Simulation summary

crystal & space group & theory & volume [Å³/atom] \\
\hline
tetragonal Mn6In2CN & P4/mmm & GGA-PBEsol & 11.3 \\